Calculated properties

Within HSE06, a carbon atom occupying an oxygen lattice site adjacent to a nitrogen atom occupying an oxygen lattice site in sapphire (Al2O3) (in its lowest form at each charge) (remark: not checked against measurements) is found to have a change in defect formation energy at -1.5% volumetric strain under hydrostatic deformation, charge state -1, Fermi level at the VBM of 182 meV, a change in defect formation energy at +1.5% volumetric strain under hydrostatic deformation, charge state -1, Fermi level at the VBM of -184 meV, a ΔE_form (-2% biaxial strain, (001) plane, q = -1, EF at VBM) of 490 meV, a ΔE_form (+2% biaxial strain, (001) plane, q = -1, EF at VBM) of -692 meV, a formation energy at -1% strain under [100] uniaxial stress relative to the unstrained crystal, charge state -1, energetically most favourable orientation, Fermi level at the valence band maximum of 34 meV and a formation energy at +1% strain under [100] uniaxial stress relative to the unstrained crystal, charge state -1, energetically most favourable orientation, Fermi level at the valence band maximum of -158 meV.

Within a mean-field microkinetic model on rev-vdW-DF2 (worse than guessing on published processes), an AB-type thermal ALD process (A = Ni(CO)4, B = Al(CH3CH(CH2)CH3)3) for Ni2Al3 on Al-terminated Ni2Al3(10-11) (doses: 10 Pa for 2 s then 100 Pa for 10 s, with 5 s purges) (remark: this model missed its lab check; growth from the precursor alone may be false; the model has no sink for the precursor's carbon, so any that stays limits growth; unlimited, CVD-like growth from an endless supply of gas, off the film's composition, with solid C favoured; the co-reactant alone keeps depositing its own metal; not yet steady) is found to have a net per-cycle Al growth at 100 °C of 50 atoms/nm², a net per-cycle Ni growth at 100 °C of 2.4 atoms/nm², a net per-cycle Al growth at 200 °C of 15000 atoms/nm² and a net per-cycle Ni growth at 200 °C of 190 atoms/nm².

Within r2SCAN molecular dynamics, one impact of a neutral 15 eV Ar atom on clean GaN(10-10) surface (incident along the normal, aimed at a point 0.1 Å from the middle of the widest gap between the top atoms, on a line that passes 1.64 Å from N at the top and 1.73 Å from Ga 0.3 Å below the top, slab at 0 K, depths below the host's highest atom, negative above it) (remark: one trajectory, not a mean) is found to have a kinetic energy (KE) of the substrate atoms at a simulation time of 1.3 fs of 0.00 eV, a kinetic energy (KE) of the substrate atoms at a simulation time of 8.9 fs of 0.00 eV, a kinetic energy (KE) of the substrate atoms at a simulation time of 16.5 fs of 0.01 eV, a kinetic energy (KE) of the substrate atoms at a simulation time of 24.3 fs of 0.15 eV, a kinetic energy (KE) of the substrate atoms at a simulation time of 34.2 fs of 0.85 eV and a kinetic energy (KE) of the substrate atoms at a simulation time of 40 fs of 2.08 eV.

Within r²SCAN, an O atom (bonded to 3 Ga; 2.52 Å from the defect) at an O vacancy (charge 0; the missing O was bonded to 3 Ga; nearest metals Ga at 1.6 Å, Ga at 1.8 Å, Ga at 2.1 Å, Ga at 3.1 Å and Ga at 3.3 Å) in amorphous Ga2O3 (remark: such values missed their lab check; a learned potential made the glass) is found to have a NQCC C_Q for ¹⁷O of 5.99 MHz and an EFG tensor asymmetry of 0.31.

A magnesium atom occupying a hafnium lattice site adjacent to a silicon atom occupying a hafnium lattice site in orthorhombic HfO2 (#29) (charge -3, C1 symmetry, local vibrational mode: the 2nd highest of 2, mainly a stretch of O-Si) was studied in r²SCAN (remark: its lab check passed, but had no case like this; may lie within the host's longitudinal optical band), where its change in harmonic wavenumber when the defect's silicon-28 atom is replaced by silicon-30 equals -7.5 cm⁻¹.

Within HSE06 on r2SCAN geometries, an O atom (bonded to 1 In and 2 Ga; 2.94 Å from the defect) at an O vacancy (charge 0; the missing O was bonded to 3 Ga; nearest metals Ga at 1.5 Å, Ga at 1.6 Å, Ga at 2.3 Å, In at 3.5 Å and Ga at 3.7 Å) in amorphous oxide of In and Ga in the atomic ratio 1:5 (remark: such values missed their lab check; a learned potential made the glass; the sign means little, as η is near 1) is found to have a NQCC C_Q for ¹⁷O of 5.28 MHz.

An ordered monolayer of the thiol C18H38S (R-SH → RS* + ½ H2, R = octadecyl) on clean NiAl(110) surface was studied in BEEF-vdW on rev-vdW-DF2 geometries (remark: not checked against measurements; a small difference, which magnifies errors), where its incremental reaction energy per added molecule (3.46 → 4.33 nm⁻², negative if exothermic) equals -2.4 eV.

a substrate-free (0001) slab of 6 cation planes cut from hexagonal La2O3 (space group P-3m1) (indexed on a 3.9 × 3.9 × 6.1 Å cell, 2×2 cell, bare, doped with 2 Sr for La and 1 O vacancy per 53 Å² cell, dopants in the second cation layer) was studied in r2SCAN+rVV10 (remark: not checked against measurements; the k-mesh can miss a band edge), where its ionisation energy I for the face near the dopant sites equals 5.65 eV, its ionization energy at the surface far from the dopants equals 5.46 eV, its EA (surface nearest the dopants) equals 2.01 eV, its electron affinity (EA) at the face farther from the dopants equals 1.83 eV and its calculated Eg (counting any surface states) equals 3.63 eV.